Task: estimate the PBEsol result for the γ′-GaNi3(111) surface (thickness t = 4.1 Å).
Answer: work function 4.97 eV